Relaxed structures from a DFT study of the ligand transfer F* + SiCl4 → Cl* + SiFCl3, which hands Cl to a top Zn atom (originally bonded to 4 F and 1 O) on fluorinated wurtzite ZnO(10-10), with 11.9 F per nm²

They can include metastable forms and reference structures, such as a clean host or a free molecule. Learned potentials proposed many of the starting structures, and made any amorphous part.

A slab (Cl4F32O48SiZn64), relaxed in r2SCAN+rVV10 with the first 72 atoms held:
149
Lattice="12.232 0 0 -5.4269 10.9622 0 0 0 30" pbc="T T F"
F 7.604 2.604 6
F 3.189 5.344 6
F -1.225 8.085 6
F 6.592 10.825 6
F 5.708 0.108 6.566
F 1.293 2.848 6.566
F 9.11 5.589 6.566
F 4.696 8.329 6.566
Zn 0.763 1.065 7.164
Zn 8.58 3.806 7.164
Zn 4.166 6.546 7.164
Zn -0.249 9.287 7.164
Zn 6.806 1.475 7.353
Zn 2.391 4.216 7.353
Zn -2.023 6.957 7.353
Zn 5.794 9.697 7.353
O 2.419 0.333 7.753
O 10.237 3.073 7.753
O 5.822 5.814 7.753
O 1.407 8.554 7.753
F 8.484 0.379 7.923
F 4.069 3.119 7.923
F -0.345 5.86 7.923
F 7.472 8.6 7.923
O 11.643 0.29 8.563
Zn 10.093 1.431 8.645
O 7.228 3.031 8.563
Zn 5.678 4.171 8.645
O 2.813 5.771 8.563
Zn 1.264 6.912 8.645
O -1.601 8.512 8.563
Zn -3.151 9.652 8.645
Zn 3.641 1.34 8.679
Zn -0.774 4.081 8.679
Zn 7.043 6.822 8.679
Zn 2.629 9.562 8.679
F 5.519 0.695 8.988
F 1.105 3.436 8.988
F 8.922 6.176 8.988
F 4.507 8.917 8.988
Zn 12.2 0.006 10.413
Zn 7.785 2.747 10.413
Zn 3.371 5.487 10.413
Zn -1.044 8.228 10.413
O 9.46 1.704 10.505
O 5.045 4.444 10.505
O 0.63 7.185 10.505
O -3.784 9.925 10.505
O 3.331 1.725 10.573
O -1.083 4.466 10.573
O 6.734 7.206 10.573
O 2.319 9.947 10.573
Zn 6.114 0.017 10.766
Zn 1.699 2.757 10.766
Zn -2.716 5.498 10.766
Zn 5.102 8.238 10.766
Zn 9.171 0.023 11.44
Zn 10.832 2.724 11.447
Zn 4.756 2.763 11.44
Zn 0.342 5.504 11.44
Zn 6.417 5.465 11.447
Zn -4.073 8.244 11.44
Zn 2.002 8.205 11.447
Zn -2.412 10.946 11.447
O 0.27 1.677 11.48
O 6.446 1.766 11.519
O 8.087 4.417 11.48
O 2.031 4.507 11.519
O -2.384 7.247 11.519
O 3.673 7.158 11.48
O -0.742 9.898 11.48
O 5.433 9.988 11.519
O 2.488 0.289 13.346
O 8.666 0.387 13.31
Zn 0.811 1.332 13.341
O 10.297 3.039 13.343
O 4.251 3.13 13.309
Zn 8.611 4.073 13.35
O 5.887 5.773 13.347
O -0.164 5.874 13.307
Zn 4.198 6.797 13.342
O 1.47 8.513 13.341
O 7.656 8.606 13.315
Zn -0.215 9.542 13.346
Zn 6.99 1.407 13.372
Zn 2.573 4.149 13.373
Zn -1.846 6.889 13.379
Zn 5.979 9.632 13.374
Zn 3.919 1.377 14.048
Zn -0.5 4.121 14.046
Zn 2.906 9.595 14.049
Zn 7.31 6.862 14.071
O 5.553 0.338 14.203
O 1.137 3.085 14.212
O 8.949 5.823 14.221
O 4.541 8.552 14.184
O 11.69 0.343 14.315
O 7.255 3.075 14.328
O 2.847 5.81 14.337
O -1.559 8.55 14.346
Zn 10.008 1.363 14.417
Zn 5.58 4.111 14.429
Zn 1.171 6.849 14.426
Zn -3.238 9.582 14.429
F 3.322 2.053 15.829
F -1.083 4.823 15.824
F 2.294 10.238 15.835
F 6.711 7.521 15.865
Zn 1.438 2.708 16.106
Zn 9.25 5.445 16.12
Zn 4.827 8.186 16.084
Zn 0.423 10.919 16.094
Zn 0.096 0.057 16.169
Zn 7.893 2.788 16.175
Zn 3.473 5.535 16.193
Zn -0.92 8.27 16.204
O 9.439 1.654 16.26
O 5.022 4.394 16.282
O 0.632 7.127 16.282
O -3.801 9.861 16.28
F 5.209 10.018 16.688
F 6.277 1.73 16.872
F 1.847 4.485 16.892
F -2.537 7.216 16.883
O 3.611 7.202 17.039
O 0.238 1.699 17.06
O 8.048 4.427 17.059
O -0.78 9.931 17.062
Zn 9.035 0.096 17.455
Zn 4.606 2.818 17.462
Zn 0.155 5.566 17.464
Zn 8.019 8.315 17.496
Zn 10.799 2.403 17.645
Zn 6.394 5.133 17.679
Zn 1.979 7.927 17.683
Zn -2.438 10.646 17.661
F -0.953 4.18 18.237
F 3.501 1.468 18.263
F 7.044 6.866 18.293
F 2.556 9.7 18.283
F 9.868 1.182 18.823
F 5.431 3.91 18.833
F -3.374 9.431 18.839
F 5.773 9.135 19.086
Cl 0.802 6.808 19.284
Cl 4.489 6.762 20.251
Si 5.444 8.519 20.514
Cl 7.176 8.26 21.493
Cl 4.25 9.831 21.455
